First-principles data

r2SCAN on r2SCAN+rVV10 geometries run on a vacancy of N at the 180° domain wall on (21-30) in wurtzite AlN, an IDB* with a kink every 2½ cells, whose step moves those kinks, at -2% biaxial strain across the polar axis, charge +1, one defect per 81 Å² of wall (remark: not checked against measurements; uncorrected for its images' field, which can attract the wall) finished: ΔE‡ of the domain-wall step through the defect, easier direction = 0.775 eV, activation energy of the single wall step that crosses the defect, taken in the harder direction = 0.779 eV, maximum cumulative energy rise as the domain wall passes the defect, easier direction = 1.535 eV, overall DW propagation barrier across the defect site (harder direction) = 1.569 eV
DFT (r2SCAN) run on diamond cubic Si (Fd-3m), N on Si's site next to interstitial F, charge 0, C1 but nearly Cs symmetry, local vibrational mode: the highest of 3, mainly a stretch of Si-F finished: harmonic wavenumber shift Δν for ¹⁵N-for-¹⁴N substitution at the defect's nitrogen atom = -0.6 cm^-1, isotopic shift Δν in the harmonic approximation (³⁰Si relative to ²⁸Si at a site 1.61 Å from the F of the defect) = -9.4 cm^-1
optB88-vdW//rev-vdW-DF2 run on CH3N(C)CH2CH2NCH2 adsorbed on Al/Ni-terminated NiAl(110) (remark: the same calculation in rev-vdW-DF2 missed its lab check) finished: ΔEf (vs. CH4(g), NH3(g), H2(g)) = 5.86 eV
PBEsol ΔSCF on r2SCAN+rVV10 geometries run on (0001) face of beta-Si3N4 bearing 6.0 NH2 and 6.0 NH species per square nanometre, N atom (in C2H10HfN3; bonded to 2 H and Hf; one of 2 alike) of the adsorbed product of the step N-Hf(NH2)(NMe2)2* + NH3 → N-Hf(NH2)2(NMe2)* + HNMe2 (earlier: Hf(NMe2)4 binds at N-H and loses NMe2 as HNMe2, then NH3 replaces the grafted group's NMe2 with NH2, releasing HNMe2), adsorbed at a surface density of 0.67 × 10¹⁴ per cm² (remark: its lab check passed, but had no case like this; the product may have lower forms) finished: EB(N 1s) (adsorbate-free surface E_vac = 0, calibrated to one experimental line) = 401.09 eV, nitrogen 1s core-electron binding energy shift (ΔCEBE) from the same level in the substrate = 0.54 eV
HSE06+rVV10 on r2SCAN+rVV10 geometries run on one Ag atom on free-standing monolayer 1H-MoS2 with O in place of one S of the upper face, where it lands from above, in a periodic sheet of 81 atoms finished: ε_HOMO relative to E_vac on the atom's side = -4.58 eV, E_LUMO − E_vac (atom side) = -4.16 eV
LAK on r2SCAN geometries run on non-crystalline In–Ga–Zn oxide with [In]:[Ga]:[Zn] = 2:1:1, Ga atom (bonded to 5 O; to 4 O without the defect; 3.09 Å from the defect) at interstitial H (charge -1; as a hydroxyl; nearest metals Ga at 2.4 Å, In at 2.5 Å, In at 2.6 Å, Zn at 2.7 Å and In at 3.0 Å) (remark: such values missed their lab check; a learned potential made the glass; it may ionize in a larger cell; metals trap two of the electrons, and in HSE06 such forms are almost never as stable as charge +1) finished: ⁷¹Ga QCC (C_Q) = 18.0 MHz
r2SCAN+rVV10 run on Cr(CO)6/Rh(111), clean surface, molecularly adsorbed at 1.01 per nm² (remark: at best metastable, as a reacted form is lower in r2SCAN+rVV10) finished: Q_Bader(adsorbate), net = -0.08 e, ΔΦ = -0.45 eV
r2SCAN+rVV10 run on amorphous HfO2 surface with an OH density of 6.7 nm⁻², reaction OH* + SiMe3(NHSiMe3) → hmds* + H2O (SiMe3(NHSiMe3) = hexamethyldisilazane), A = 1.19 nm² per cell (remark: not checked against measurements; one patch of a glass that a learned potential made) finished: reaction energy before product desorption, relative to the separated reactants = -0.30 eV, energy of the separated products relative to the separated reactants = 0.77 eV, energy of the separated products relative to the separated reactants, with surface annealing = 0.46 eV, desorption energy E_des of the gas-phase product = 1.07 eV